Calculated properties

Q: What does r2SCAN+rVV10 give for the reaction O-Cu(hfac)* + H2O → O-Cu(OH)* + Hhfac (co-reactant's ligand exchange; following O-H* + Cu(hfac)2 → O-Cu(hfac)* + Hhfac; the grafted Cu is bonded to one O of the surface) on hydroxylated α-cristobalite SiO$_{2}$(101) with 4.9 single silanols per nm² (A = 1.63 nm² per surface cell) (remark: this method missed its lab check on barriers; a higher saddle may lie on the way)?
A: The activation barrier relative to the adsorbed state is 1.44 eV, the E$_{TS}$ relative to separated reactants is 0.38 eV, the reverse activation energy from the adsorbed products is 0.05 eV and the overall energy barrier including desorption (largest rise from any state to a later one) is 2.00 eV.

Q: What does HSE06-D3(BJ)//r2SCAN+rVV10 with a CCSD(T) cluster correction give for the reaction I* + H* → HI(g) (recombinative desorption) at two bonded surface atoms (Ge-I and Ge-H) on otherwise H-covered Ge(110) (1.36 nm² cell) (remark: r2SCAN+rVV10 missed its lab check on barriers)?
A: The E$_{act}$ is 2.10 eV, the reverse activation energy from the adsorbed products is 0.05 eV and the overall energy barrier including desorption (largest rise from any state to a later one) is 2.50 eV.